DFT results

| Formula | Space group | System | Theory | Remark | Migration barrier [eV] |
|---|---|---|---|---|---|
| Rh | Fm-3m | vacancy-mediated jump of one Ge solute atom into an adjacent vacant Rh site, migration path of 2.69 Å, initial-to-final site vector (0, 0.5, 0.5) in crystal coordinates | r2SCAN | not checked against measurements | 0.46 |
| Al | Fm-3m | vacancy-mediated jump of one Ni solute atom into an adjacent vacant Al site, migration path of 2.83 Å, initial-to-final site vector (0, 0.5, 0.5) in crystal coordinates | PBEsol | not checked against measurements | 0.80 |
| Ru | P6_3/mmc | vacancy-mediated jump of one Al solute atom into an adjacent vacant Ru site, migration path of 2.7 Å, initial-to-final site vector (1, 1, 0) in crystal coordinates | r2SCAN | not checked against measurements | 0.84 |
| Au | Fm-3m | jump of one solute Rh atom into a neighboring Au vacancy, 2.92 Å jump with fractional vector 0, 0.5, 0.5 | RPBE | not checked against measurements; may depend on the cell's size | 1.07 |
| Nb | Im-3m | vacancy-mediated jump of one Cr solute atom into an adjacent vacant Nb site, migration path of 2.86 Å, initial-to-final site vector (0.5, 0.5, 0.5) in crystal coordinates | RPBE | not checked against measurements | 0.81 |
| Ir | Fm-3m | jump of one solute Co atom into a neighboring Ir vacancy, 2.72 Å jump with fractional vector 0, 0.5, 0.5 | r2SCAN | not checked against measurements; the saddle point is unconfirmed | 1.19 |